Calculated properties

When the dissociation of cyclo[CH2CH2CHCHCH]* into CpH* and H* on the Mo(110) surface is calculated with optB88-vdW//rev-vdW-DF2 (remark: not checked against measurements), the ΔE_rxn (species adsorbed separately) is -0.57 eV.
We ran r²SCAN+rVV10//rev-vdW-DF2 on the reaction Ru(cyclo[C(CHCH3)CHCHCHCH])(dmpd)* → Ru(dmpd)* + cyclo[C(CHCH3)CHCHCHCH]* on Ru(0001) (dmpd: 2,4-dimethylpentadienyl) (remark: this method puts whole depositions too far uphill) and found that its ΔE_rxn (species adsorbed separately) is -0.40 eV.